- Bi2O3 in P-421c, (001) surface, 5.5 Å film: DFT (PBEsol) average nearest-neighbour interatomic distance 2.115 Å, z_max − z_min of the slab's atomic positions 4.839 Å, shortest nearest-neighbor distance 2.087 Å